Compound  Symmetry  Functional  Result
ordered PtS<sub>0.25</sub>Se<sub>1.75</sub>  P3m1, #156  rVV10  DOS near E<sub>F</sub> (about ±0.4 eV) 0.282 states/eV per atom; polycrystalline shear modulus in the Voigt-Reuss-Hill approximation 31.80 GPa; VRH Young's modulus 79.79 GPa; single-crystal elastic constant C11 162.8 GPa; single-crystal elastic constant C12 53.82 GPa; single-crystal elastic constant C13 34.30 GPa
RbClF<sub>6</sub>  R-3m, #166  PBEsol  m<sub>h</sub>* (harmonic average over directions) 4.898 mₑ; polycrystalline shear modulus in the Voigt-Reuss-Hill approximation 5.61 GPa; VRH Young's modulus 14.78 GPa; single-crystal elastic constant C11 21.83 GPa; single-crystal elastic constant C12 9.68 GPa